According to HSE06+D3, a 2D sheet of Sb₂STe₂ (P2/m, No. 10) (number of layers: 2) has an ionization energy of 5.3 eV. At the HSE12 level, Cs₂CaCd₂S₄(010) surface (C2/m, No. 12) (film 4.2 angstroms in thickness) shows an ionization energy of 5.2 eV. At the HSE06+D3(BJ) level, a 2D sheet of ScBi₄SbTe₉ (Cm, No. 8) (number of layers: 2) (remark: doubtful) shows an ionization energy of 5.7 eV. At the HSE12 level, Ag₂CdGeS₄(100) surface (I4̄2m, No. 121) (film 5.6 angstroms in thickness) shows an ionization energy of 6.7 eV. At the HLE17 level, a sheet of MnIrCl6 (C2) (1 layer) shows an ionization energy of 8.5 eV. At the MS2 level, K₂PtH₄(100) surface (P4₂/mnm, No. 136) (film 5.6 angstroms in thickness) shows an ionization energy of 4.7 eV. According to HISS, the (001) surface of TlAt (Fm-3m) (10.5 Å film) has an ionization energy of 5.7 eV. At the GGA-PBEsol level, RbHS(100) surface (Cmcm, No. 63) (film 4.9 angstroms in thickness) shows an ionization energy of 4.5 eV. According to HSE06, the (001) surface of SrY2F8 (C2) (5.1 Å film) has an ionization energy of 9.7 eV. According to r2SCAN+D3(BJ)-ATM, YHOSe(100) surface (P2₁/m, No. 11) (film 15.4 angstroms in thickness) has an ionization energy of 5.5 eV. At the GGA-PBEsol level, CaBiS₂Cl(100) surface (C2/m, No. 12) (film 6.6 angstroms in thickness) shows an ionization energy of 5.3 eV. At the r²SCAN level, a sheet of ZnBr2 shows an ionization energy of 7.3 eV. At the r²SCAN level, InAlSe₂(100) surface (C2/c, No. 15) (film 12.0 angstroms in thickness) shows an ionization energy of 5.4 eV. At the HISS level, a (100)-oriented film of BaAl₂S₄ (thickness ≈ 8 Å, indices referred to the ordered cell) shows an ionization energy of 7.4 eV. According to r2SCAN+D3(BJ), the (001) surface of Sc2TiO5 (Cmcm) (15.0 Å film) has an ionization energy of 7.6 eV. According to GGA-PBEsol, the (100) surface of Cd2HgSSe2 (Cmc21) (12.8 Å film) has an ionization energy of 5.6 eV. At the r²SCAN level, the (100) face of ferruccite (NaBF₄) (film 3.4 angstroms in thickness) shows an ionization energy of 9.7 eV. At the HSE06 level, CdZn₂S₃(101̄0) surface (P31m, No. 157) (film 5.8 angstroms in thickness) shows an ionization energy of 6.6 eV. According to r²SCAN, the (010) surface of Ta3O7F (Cmmm) (10.7 Å film) has an ionization energy of 5.8 eV. According to HSEsol, a (110)-oriented film of Bi₃SbS₆ (film thickness ~8 Å, plane indexed on the ordered lattice, O replacing the outermost S atoms) has an ionization energy of 5.4 eV. According to r2SCAN+D3(BJ), a 2D sheet of ScSe₂ (P1̄, No. 2) (1-layer-thick film) has an ionization energy of 6.4 eV. According to HSE12, LaYO₃(101̄1) surface (P6/mmm, No. 191) (film 12.1 angstroms in thickness) has an ionization energy of 5.0 eV. According to LDA, Pb₂CdSeTe₂(110) surface (C2/m, No. 12) (film 12.5 angstroms in thickness) has an ionization energy of 5.0 eV. At the HISS level, Fr₂Ni₃S₄(110) surface (Fmmm, No. 69) (film 5.1 angstroms in thickness) shows an ionization energy of 3.6 eV. According to r2SCAN+rVV10, NiTa₂O₆(100) surface (P4₂/mnm, No. 136) (film 7.1 angstroms in thickness) has an ionization energy of 7.5 eV. At the HSE06 level, the (11-20) surface of Y2CF2 (P-3m1) (9.1 Å film) shows an ionization energy of 3.2 eV. According to HSEsol, a 2D sheet of MnAs₂F₁₂ (P1̄, No. 2) (1-layer-thick film) has an ionization energy of 10.1 eV. According to LDA, the (11-20) surface of ilmenite-type ZnSiO3 (R-3) (9.5 Å film) has an ionization energy of 7.5 eV. At the HSE06 level, a 2D sheet of SnZnSSe (P3m1, No. 156) (number of layers: 2) (remark: doubtful) shows an ionization energy of 5.3 eV. At the HSE06 level, the (010) surface of Ra2AuO3 (Immm) (8.9 Å film) shows an ionization energy of 3.9 eV. At the GGA-PBEsol level, Cu₂ZnI₄(101) surface (I4̄2m, No. 121) (film 5.3 angstroms in thickness) shows an ionization energy of 5.3 eV. According to optPBE-vdW, the (11-20) surface of GaB3N3P (P3m1) (5.8 Å film) has an ionization energy of 5.1 eV.